1. substitutional zinc (Zn_Hf) near the interface in an amorphous HfO₂-on-InGaZn₄O₇ stack, both layers amorphous, z = 1.1 Å into a-HfO₂ (z = 0 at interface 2), bonding neighbors: 6 O: DFT-HSE06 (remark: one site in one model; a metastable level; involves a charge at which the stack's own anions bond to each other; this method missed its lab check) (0/-1) charge transition level above the a-InGaZn₄O₇ VBM 1.51 eV, E_CBM(a-InGaZn₄O₇) − ε(0/-1) 0.96 eV, (0/-1) charge transition level above the a-HfO₂ VBM 1.50 eV, E_CBM(a-HfO₂) − ε(0/-1) 4.06 eV